First-principles data

Task: estimate the r²SCAN result for RbNaNb2O6 [Pm].
Answer: density 4.97 g/cm³ and cohesive energy 5.88 eV/atom

Task: estimate the r²SCAN result for PdPtAl4 intermetallic [P4/mmm, No. 123].
Answer: formation energy -0.80 eV/atom

Task: estimate the HSE result for zinc silicon diarsenide (ZnSiAs2) [P-42c, No. 112].
Answer: volume 21.6 Å³/atom

Task: estimate the r²SCAN result for MgIn2 intermetallic [I4/mmm, No. 139].
Answer: mean ε2 of the transitions between bands from 800 to 2500 nm 54.9, mean absorption of a small sphere in water from 700 to 1350 nm 1.2 μm² per μm³ and mean absorption of a small sphere in water from 400 to 700 nm 3.7 μm² per μm³

Task: estimate the r²SCAN result for Li2CaMgCl6 [C2/m].
Answer: volume 22.4 Å³/atom

Q: What does r2SCAN+rVV10 give for PbICl [Pnma]?
A: The volume is 30.1 Å³/atom.

Task: estimate the r2SCAN+rVV10 result for Mg2PI [R-3m].
Answer: formation energy -0.94 eV/atom

Task: estimate the GGA-PBEsol result for Zr6IrBi2 intermetallic [P-62m, No. 189].
Answer: logarithmic mean energy of the phonons that couple 12.3 meV, London penetration depth without defects 72 nm, coherence length without defects 642 nm and product of λ and the phonons' mean square energy 100 meV²

Experimentally, CrSBr (Pmmn) has a density of 4.099 g/cm³ (single crystal, 294 K, X-ray density, single-crystal X-ray diffraction).
Q: What does r2SCAN+rVV10 give for chromium sulfur bromide (CrSBr) [F-43m, No. 216]?
A: The density is 4.13 g/cm³, the energy above competing phases is 34 meV/atom and the cohesive energy is 3.80 eV/atom.

Q: What does r2SCAN+rVV10 give for LiScSe2 (lithium scandium selenide) [P3m1, No. 156] (remark: without LO-TO splitting)?
A: The highest zone-center phonon is 391 cm-1.

Q: What does r2SCAN+rVV10, from the Fermi surface give for ZrP2 [Pnma]?
A: The mean plasma frequency is 2.28 eV.

Task: estimate the GGA-PBEsol result for KCd2 [Fd-3m].
Answer: formation energy -0.05 eV/atom

As measured, RbBF4 (Pnma) has a refractive index of 1.333 (at 589 nm).
Task: estimate the r2SCAN, of the electrons alone, at long wavelengths result for rubidium fluoroborate (RbBF4) [F-43m, No. 216].
Answer: birefringence 0.000 and refractive index 1.335

Q: What does r2SCAN+rVV10 with independent particles and HSE06's gap, at long wavelengths give for sodium stannite (Na2SnO2) [Pbca, No. 61]?
A: The long-wave birefringence by independent particles is 0.211 and the long-wave refractive index by independent particles is 2.07.

Task: estimate the HSE result for half-Heusler lithium zinc arsenide (remark: without LO-TO splitting).
Answer: highest zone-center phonon 326 cm-1

Task: estimate the r2SCAN+rVV10 result for SrThN2 (strontium thorium nitride) [P63/mmc, No. 194].
Answer: static dielectric constant 38.1

Task: estimate the optB86b-vdW result for HgAuF5 [P-1].
Answer: calculated band gap 1.40 eV

Task: estimate the r²SCAN result for NiP4 [Pc].
Answer: density 3.74 g/cm³, energy above competing phases 84 meV/atom and cohesive energy 3.82 eV/atom

Q: What does isotropic Eliashberg theory in PBEsol give for ScZr3N4 (scandium zirconium nitride) [Pm-3m, No. 221]?
A: The superconducting temperature by isotropic Eliashberg theory is 3.1 K.

Task: estimate the r2SCAN+rVV10 result for LuYRh4 intermetallic [F-43m, No. 216].
Answer: share of sunlight that a flat surface absorbs 33 %, plasmonic quality −ε1/ε2 at 633 nm 0.49, reflectance at 633 nm 68 %, transmittance of daylight through a film 10 nm thick 19 %, contrast of the reflectance between polarisations at 633 nm 0 points and mean ε2 of the transitions between bands from 800 to 2500 nm 60.8

Task: estimate the r2SCAN+D4 result for Ga2Se5 [I4/m].
Answer: volume 24.5 Å³/atom

Task: estimate the r²SCAN result for YCu5Al7 [Imm2].
Answer: volume 14.6 Å³/atom

Task: estimate the r²SCAN result for La2YPd2 intermetallic [P4/mbm, No. 127].
Answer: formation energy -0.68 eV/atom

Q: What does r²SCAN give for MgScAlO4 (magnesium scandium aluminum oxide) [R3m, No. 160]?
A: The electronic permittivity is 3.42, the lowest optical vibration is 147 cm⁻¹, the highest vibration at Γ, with the longitudinal shift is 809 cm⁻¹, the largest principal refractive index is 1.88 and the largest principal Born charge of Sc is 4.18 e.

Q: What does r2SCAN, for the best-conducting or the mean polarisation give for CaPtSi (calcium platinum silicide) [P21/c, No. 14]?
A: The energy of the lowest plasmon for the best-conducting or the mean polarisation is 14.53 eV.

Task: estimate the r²SCAN result for trititanium pentaoxide (Ti3O5) [C2/m, No. 12].
Answer: spin polarisation of the current, negative for the minority spin 1 %, lowest plasma frequency of any direction 1.00 eV, highest plasma frequency of any direction 3.71 eV, resistivity times mean free path 23.1 10⁻¹⁶ Ω m², resistivity times mean free path, along the best axis 12.4 10⁻¹⁶ Ω m² and resistivity times mean free path, along the worst axis 85.6 10⁻¹⁶ Ω m²

Q: What does r2SCAN with spin-orbit coupling give for Tl4Hg3F4 (thallium mercury fluoride) [Pmm2, No. 25]?
A: The share of the conduction edge's spins on one axis in r2SCAN is 67 %, the spin splitting at the conduction edge in r2SCAN is 2 meV, the spin splitting at the valence edge in r2SCAN is 3 meV, the Rashba coefficient of the conduction edge in r2SCAN is 0.14 eV Å and the valley splitting of the valence edge in r2SCAN is 3 meV.

Task: estimate the r²SCAN result for BaPd2Sn2 intermetallic [P4/nmm, No. 129].
Answer: volume 24.5 Å³/atom

Q: What does BEEF-vdW give for NbIrB3 (niobium iridium boride) [Cmcm, No. 63] (compare: mixture)?
A: The formation energy in BEEF-vdW is -0.505 eV per atom, the spread of the formation energy over BEEF-vdW's ensemble is 0.126 eV per atom, the spread of the energy above the mixture of its competing phases is 57 meV per atom and the share of the ensemble in which it lies below the mixture of its competing phases is 41 %.

Task: estimate the r2SCAN+rVV10, averaged at 300 K result for NaCdSb (sodium cadmium antimonide) [Pnma, No. 62].
Answer: mean hole mass 0.49 mₑ

Q: What does r²SCAN give for CaMgAg intermetallic [P-62m, No. 189]?
A: The width of the hyperbolic range of photon energy is 0.00 eV, the chroma C* is 5, the lightness L* is 89, the redness a* is 2, the yellowness b* is 4 and the least plasma energy over polarisations is 4.61 eV.

Q: What does HSE give for MgGa2As2Se2S2 [P-3m1, No. 164]?
A: The calculated band gap is 0.99 eV.